PBEsol gives Ba$_2$CaO$_3$ in Immm an atomic volume of 18.2 Å3/atom.
PBEsol predicts that ZrAsSe in C2/m has an atomic volume of 19.9 Å3/atom.